Calculated properties

6R-TaS2 (R3m), N substituting for S (site 1 of 4), 1 in 16 by PBEsol+D3(BJ) (remark: doubtful: the cells may differ in a second way, such as a distortion that only some of them made, so their differences needn't come from the stated change) → electronic DOS in a window of about ±0.4 eV centered on the Fermi energy 0.453 states/eV per atom
magnesium orthogermanate (Mg₂GeO₄) (Fddd, #70), (001) slab, 5.4 Å film by hybrid DFT (HSE06) → mean NN distance 1.834 Å, separation of the film's two opposite outermost atomic planes 4.118 Å, separation of the closest pair of atoms 1.736 Å
Ti₆PtGe₂ (titanium platinum germanide) (P6̄2m, #189) by PET-OMat-S (machine-learned potential) → incompressibility 136 GPa
Al3 As1 In4 P6 (P1, #1), neutral V_In (site 1 of 4), 28-atom cell by DFT-PBEsol (remark: doubtful: it relaxed to a cell whose proportions differ from the given one's by over 8%) → calculated ε(lowest unoccupied) − ε(highest occupied) 0.000 eV
Sr5Tl3 (Fmmm), Cd substituting for Tl (10-fold site), 1 in 12 by DFT-PBEsol → electronic DOS in a window of about ±0.4 eV centered on the Fermi energy 1.089 states/eV per atom
AgCuIn2Bi2 (F222), (110) surface, 4.8 Å film by HSEsol (remark: doubtful) → WF 4.13 eV
magnesium metasilicate post-perovskite (Cmcm, #63), As_Mg, 1 in 6 by MACE-MPA-0 (machine-learned potential) → substitution energy 5.76 eV
W3MoS6Te2 (P-6m2), neutral Te vacancy, 36-atom cell, from the pure elements by PET-OMat-S (machine-learned potential) (remark: doubtful: it includes the strain energy of another functional's geometry) → formation energy 1.03 eV